Computed values

compound  symmetry  theory  hole mass (harmonic mean over directions) [m_e]  shear modulus (Hill average) [GPa]  Young's modulus (Hill average) [GPa]  elastic constant C11 [GPa]  elastic constant C12 [GPa]  experiment
CO2  R-3m  r²SCAN+D3(BJ)  2.941  5.26  13.18  17.77  7.87  CO2 (solid, Pa-3): Young's modulus 13.12 GPa (80 K)